When the reaction Mo(CO)6 → Mo(CO)5* + CO on hydroxylated α-cristobalite SiO2(101) (4.9 single silanols/nm²) (1.63 nm² cell) is calculated with ωB97M-V//r2SCAN+rVV10 (remark: not checked against measurements), the ΔE_rxn (separated reactants → adsorbed products) is 0.11 eV, the reaction energy including product desorption, relative to the separated reactants is 0.31 eV and the energy of desorption of the volatile product is 0.20 eV.
We ran transition-state theory on r2SCAN+rVV10 on the reaction O-H* + RuCp2 → O-Ru(C5H5)* + CpH (RuCp2 = bis(cyclopentadienyl)ruthenium) on OH-covered m-HfO2(-111) (terminal hydroxyls: 2.3 nm⁻², bridging hydroxyls: 2.3 nm⁻²) (1.31 nm² cell, gas at 10 Pa) (remark: this method missed its lab check on sticking probabilities; an upper limit; the reference surface relaxed to a lower form) and found that its log10 of the net rate per site in s⁻¹ at 150 °C, for this reaction in the absence of competing ones is -13.9, its log10 of the net rate per site in s⁻¹ at 250 °C, for this reaction in the absence of competing ones is -11.3, its log10 of the net rate per site in s⁻¹ at 350 °C, for this reaction in the absence of competing ones is -9.6 and its log10 of the net rate per site in s⁻¹ at 450 °C, for this reaction in the absence of competing ones is -8.3.
We ran r2SCAN+rVV10 on the reaction [C3H4F3S]* + Ru(EtCp)2 → EtCp* + [C3H4F3S]Ru(EtCp) (Ru(EtCp)2 = bis(ethylcyclopentadienyl)ruthenium) at a full inhibitor layer of CF3C2H4SH (bound by CF3C2H4SH → C3H4SF3* + ½ H2; 5.6 per nm²) on bare TiN(100) (1.78 nm² cell) (remark: not checked against measurements; from a constrained structure, not a true saddle) and found that its ETS − E(separated reactants) is 11.65 eV and its activation barrier relative to the adsorbed state is 12.34 eV.
We ran transition-state theory on rev-vdW-DF2//r2SCAN+rVV10 on the reaction AlCl3 → AlCl3* (between the inhibitors) at a full inhibitor layer of butanethiol (bound by BuSH → C4H9S* + ½ H2; 6.1 per nm²), less one molecule per cell, on clean (110) facet of W (1.48 nm² cell, gas at 10 Pa) (remark: not checked against measurements; from a constrained structure, not a true saddle; the inhibitors move aside, over an unknown barrier; the reference layer relaxed to a lower form; the top may be a constrained point on the way into the layer; with estimated vibrations) and found that its log10 of the net rate per site in s⁻¹ at 150 °C, for this reaction in the absence of competing ones is -7.3, its log10 of the net rate per site in s⁻¹ at 250 °C, for this reaction in the absence of competing ones is -5.9 and its log10 of the net rate per site in s⁻¹ at 350 °C, for this reaction in the absence of competing ones is -4.9.
We ran transition-state theory on r2SCAN+rVV10 on the reaction MoCl5 → MoCl4* + Cl* at a full inhibitor layer of aniline (bound by aniline → C6H6N* + ½ H2; 3.3 per nm²), less one molecule per cell, on clean (10-10) facet of Ru (0.92 nm² cell, gas at 10 Pa) (remark: not checked against measurements; its electronic state is in doubt; r2SCAN+rVV10's magnetism here may be an artefact; the inhibitors move aside, over an unknown barrier; the product can fall back, so it assumes a further step that takes 1 s; with estimated vibrations) and found that its log10 of the net rate per site in s⁻¹ at 250 °C, for this reaction in the absence of competing ones is -3.4, its log10 of the net rate per site in s⁻¹ at 400 °C, for this reaction in the absence of competing ones is -2.6 and its log10 of the net rate per site in s⁻¹ at 550 °C, for this reaction in the absence of competing ones is -2.2.
When the reaction Ru(C6H6)(chd) → C12H13Ru* + H* (by C-H scission; Ru(C6H6)(chd) = (benzene)(1,3-cyclohexadiene)ruthenium) at a full inhibitor layer of aniline (bound by aniline → C6H6N* + ½ H2; 5.4 per nm²), less one molecule per cell, on clean (111) facet of Cu (1.48 nm² cell, gas at 10 Pa) is calculated with transition-state theory on optB88-vdW//r2SCAN+rVV10 (remark: not checked against measurements; a higher saddle may lie on the way; an unconfirmed saddle; with estimated vibrations), the Arrhenius activation energy at 250 °C, relative to the adsorbed state is 3.40 eV, the common logarithm of the forward reaction rate coefficient (per second, from the adsorbed state) at 250 °C is -19.2 and the log10 of the reaction probability at 250 °C is -30.2.